Simulation summary

GGA-PBE run on WZrSi₂ [Pmmm], pressure: 9 GPa finished: volume per atom = 15.4 Å^3/atom
GGA-PBEsol run on Al₂GeSiO₇ [Cm] finished: formation energy per atom = -2.61 eV/atom
revPBE run on Hf₂CN [R3̄m], ε_[0001] = -0.75%, uniaxial finished: electronic DOS in a window of about ±0.2 eV centered on the Fermi energy = 0.225 states/eV per atom
MACE-MPA-0 (machine-learned potential) run on In₂AgNiPd [P3m1], biaxial ε∥ = +1.5%, (0001) plane finished: volume per atom = 19.2 Å^3/atom
rev-vdW-DF2 run on H [I4/mmm], +2.4% uniaxial strain along [001], other dimensions held finished: average nearest-neighbor distance ⟨dNN⟩ = 0.751 Å
LDA+SOC run on Nb₂CAs MAX phase, biaxial ε∥ = -2.4%, (0001) plane finished: calculated electronic band gap = 0.00 eV; vs expt.: unstrained Nb2CAs (MAX phase, P63/mmc): band gap = 0 eV (a metal, no gap)
DFT-LDA run on HgPbTe₂ [P3m1] finished: calculated minimum direct band gap = 0.455 eV
rSCAN run on Ge2WCrTe6, sheet finished: net magnetic moment μ = 0.58 Bohr magnetons per atom
GGA-PBEsol run on OsTaBa₂O₆ [P4/mmm] finished: volume per atom = 13.2 Å^3/atom
PBE+D3(BJ) run on B₄N₃Sb [Pmm2] finished: formation energy per atom = 0.15 eV/atom
PET-OMat-S (machine-learned potential) run on RuV₂TiO₆ [R3] finished: volume per atom = 10.7 Å^3/atom
PET-MAD-S 1.6 (machine-learned potential) run on CdPbTe₂ [R3̄m] (remark: without LO-TO splitting) finished: highest Γ-point phonon frequency = 113 cm⁻¹
DFT-LDA run on SbSI [Pnma] finished: direction-averaged hole mass mh (harmonic mean) = 0.565 mₑ
PBE+U run on Eu4Al2Si3 [P63/mmc] finished: volume per atom = 25.6 Å^3/atom
optB88-vdW run on Al₂In₂N₃Sb [P3m1], -3% (0001) biaxial strain, out-of-plane dimension fixed finished: electronic DOS in a window of about ±0.2 eV centered on the Fermi energy = 0.126 states/eV per atom
GGA-PBEsol run on Ni₂CoCrB₄ [Pm], biaxial ε∥ = +0.75%, (001) plane finished: volume per atom = 7.9 Å^3/atom
GW (G0W0@PBE) run on B3 AlSb finished: calculated electronic band gap = 1.70 eV; vs expt.: band gap = 1.6 eV (300 K)
PBE+D3 run on ordered In₀.₅Ga₀.₅Se [R3m] finished: frequency of the lowest Γ-point optical mode (negative values denote imaginary frequencies) = 42.43 cm⁻¹
SCAN run on LuYO3 [P3m1], +2% biaxial strain in the (0001) plane, other dimensions held finished: calculated minimum direct band gap = 4.802 eV
GGA-PBEsol run on rhombohedral Sb [R3̄m], ε_[112̄0] = +1%, uniaxial finished: mean strain normal to the load axis = -0.358 %
r²SCAN run on ordered Hf₀.₅Zr₀.₅O₂ [P4̄m2] (remark: doubtful: it includes the strain energy of another functional's geometry) finished: formation energy per atom = -3.82 eV/atom
GGA-PBEsol run on Sn₃SO₆, nanosheet finished: conduction band minimum below the vacuum level = 3.54 eV
GFN1-xTB (tight binding) run on Si₄Ge₅C [R3m] (remark: without LO-TO splitting) finished: highest Γ-point phonon frequency = 519 cm⁻¹
DFT-LDA run on ordered HgSe₀.₄Te₀.₆ [R3̄m] (remark: doubtful) finished: electronic DOS in a window of about ±0.2 eV centered on the Fermi energy = 0.492 states/eV per atom